- Al2SrGe2 [#164], on the lattice of SrAl2Si2: PBEsol (remark: doubtful) resistivity at 300 K 65.8 μΩ cm
- RuTi [#221], on the lattice of ZrRu: r2SCAN resistivity at 300 K 12.4 μΩ cm
- TaMoCN [#156]: PBEsol resistivity at 300 K 41.0 μΩ cm
- B2 RhAl [Pm-3m]: PBEsol resistivity at 300 K 4.4 μΩ cm